Q: What does r2SCAN meta-GGA give for RbCsSeO4 (P-3m1)?
A: The phonon frequency ω of the strongest Raman-active mode with ω > 50 cm⁻¹ is 837 cm⁻¹, the dS/dΩ of the strongest Raman line with ω > 50 cm⁻¹ is 112.9 10⁻⁹ per cm and steradian, the total Raman efficiency S_tot for shifts above 50 cm⁻¹ without LO lines is 249.6 10⁻⁹ per cm and steradian and the integrated intensity of the dominant Raman line normalised to the sum over all lines above 50 cm⁻¹ (LO lines excluded) is 45 %.

Q: What does DFT-LDA give for cesium magnesium bromide (CsMgBr3) (P63/mmc)?
A: The phonon frequency ω of the strongest Raman-active mode with ω > 50 cm⁻¹ is 160 cm⁻¹, the dS/dΩ of the strongest Raman line with ω > 50 cm⁻¹ is 183.6 10⁻⁹ per cm and steradian, the total Raman efficiency S_tot for shifts above 50 cm⁻¹ without LO lines is 270.4 10⁻⁹ per cm and steradian, the fraction of the total integrated Raman intensity in the strongest peak is 68 % and the maximum zone-center phonon frequency without the nonanalytic correction is 343 cm⁻¹.

Task: estimate the r2SCAN meta-GGA result for Sr2OF2 (P-3m1).
Answer: phonon frequency ω of the strongest Raman-active mode with ω > 50 cm⁻¹ 189 cm⁻¹, dS/dΩ of the strongest Raman line with ω > 50 cm⁻¹ 21.9 10⁻⁹ per cm and steradian, total Raman efficiency S_tot for shifts above 50 cm⁻¹ without LO lines 34.9 10⁻⁹ per cm and steradian, fraction of the total integrated Raman intensity in the strongest peak 63 % and maximum zone-center phonon frequency without the nonanalytic correction 367 cm⁻¹

Task: estimate the DFT (PBEsol) result for KOCN (Pnma).
Answer: phonon frequency ω of the strongest Raman-active mode with ω > 50 cm⁻¹ 128 cm⁻¹, dS/dΩ of the strongest Raman line with ω > 50 cm⁻¹ 111.4 10⁻⁹ per cm and steradian, total Raman efficiency S_tot for shifts above 50 cm⁻¹ without LO lines 342.3 10⁻⁹ per cm and steradian, integrated intensity of the dominant Raman line normalised to the sum over all lines above 50 cm⁻¹ (LO lines excluded) 33 % and maximum zone-center phonon frequency without the nonanalytic correction 2269 cm⁻¹

Q: What does DFT (PBEsol) give for lead fluoride (PbF3) (R-3)?
A: The phonon frequency ω of the strongest Raman-active mode with ω > 50 cm⁻¹ is 475 cm⁻¹, the dS/dΩ of the strongest Raman line with ω > 50 cm⁻¹ is 12246.3 10⁻⁹ per cm and steradian, the total Raman efficiency S_tot for shifts above 50 cm⁻¹ without LO lines is 15096.4 10⁻⁹ per cm and steradian, the integrated intensity of the dominant Raman line normalised to the sum over all lines above 50 cm⁻¹ (LO lines excluded) is 81 % and the maximum zone-center phonon frequency without the nonanalytic correction is 475 cm⁻¹.

Task: estimate the r2SCAN+D4 result for HfPtSe2S2 (R-3m).
Answer: phonon frequency ω of the strongest Raman-active mode with ω > 50 cm⁻¹ 180 cm⁻¹, dS/dΩ of the strongest Raman line with ω > 50 cm⁻¹ 8418.0 10⁻⁹ per cm and steradian, total Raman efficiency S_tot for shifts above 50 cm⁻¹ without LO lines 12849.6 10⁻⁹ per cm and steradian, fraction of the total integrated Raman intensity in the strongest peak 66 % and maximum zone-center phonon frequency without the nonanalytic correction 323 cm⁻¹

Task: estimate the DFT (PBEsol) result for AgBCl4 (I-4).
Answer: phonon frequency ω of the strongest Raman-active mode with ω > 50 cm⁻¹ 400 cm⁻¹, dS/dΩ of the strongest Raman line with ω > 50 cm⁻¹ 59.1 10⁻⁹ per cm and steradian, total Raman efficiency S_tot for shifts above 50 cm⁻¹ without LO lines 229.4 10⁻⁹ per cm and steradian, fraction of the total integrated Raman intensity in the strongest peak 26 % and maximum zone-center phonon frequency without the nonanalytic correction 664 cm⁻¹